DFT (PBE) run on Mn2FePtPd4 (#25), lattice parameters set to Mn2FePtNi4 values finished: total magnetic moment per atom = 1.13 μB/atom